Simulation summary

Q: What does DFT-PBEsol give for Ga4PAs2Sb (space group P1, #1) (P1-type order, 60% pairs of dissimilar atoms)?
A: The cell volume per atom is 23.4 Å³/atom.

Task: estimate the PET-OMat-S (machine-learned potential) result for CoPdNi2 (space group Pmm2, #25).
Answer: heat of formation 0.07 eV per atom

Q: What does DFT-PBEsol give for antifluorite Cu2Se?
A: The theoretical band gap E_g is 0.00 eV.
Experiment gives it a band gap of 1.4 eV (cubic, indirect).

Q: What does DFT-PBE give for NbWCo6 (space group P-6m2, #187)?
A: The crystal density is 11.08 g/cm³, the average nearest-neighbor distance is 2.496 Å, the unit-cell parameter a is 5.139 Å, the c is 4.130 Å and the mean bond length between the Nb site and its 12 nearest neighbours is 2.577 Å.

Task: estimate the PET-MAD-S 1.6 (machine-learned potential) result for monoclinic ZrO2 (space group P21/c) (+3% biaxial strain in the (001) plane, other dimensions held).
Answer: energy relative to the unstrained structure 30.92 meV/atom and mean biaxial stress (tension positive) 12.93 GPa

Q: What does DFT (LDA) give for YGa3Al4N8 (space group Pm, #6) (remark: doubtful: it includes the strain energy of another functional's geometry)?
A: The heat of formation is -1.25 eV per atom.

Q: What does GW (G₀W₀@PBE) give for CaTiO2Cl2 (space group Pmm2, #25)?
A: The theoretical band gap E_g is 4.25 eV.

Task: estimate the DFT-PBEsol result for PbSnSeTe (space group P4/mmm) (-1.5% biaxial strain in the (001) plane).
Answer: cell volume per atom 29.2 Å³/atom

Q: What does DFT (LDA) give for K2NiF4-type Ca2SiO4 (space group I4/mmm) (remark: doubtful: it includes the strain energy of another functional's geometry)?
A: The total-energy difference E − E_Pnma is 58.66 meV/atom.

Task: estimate the DFT-PBEsol result for Co3Zn2O8 (space group P63mc, #186) ((0001) biaxial strain, ε = -1%).
Answer: net spin moment 0.23 μB/atom

Task: estimate the DFT-r2SCAN result for PtPd4NiSi3 (space group Pm, #6).
Answer: mean density of states in a window of roughly ±0.2 eV centred on E_F 0.230 states/eV per atom

Task: estimate the SevenNet-l3i5 (machine-learned potential) result for rock-salt CdTe (space group Fm-3m) (+0.5% biaxial strain in the (001) plane).
Answer: energy relative to the unstrained structure 0.347 meV/atom and mean biaxial stress (tension positive) 0.381 GPa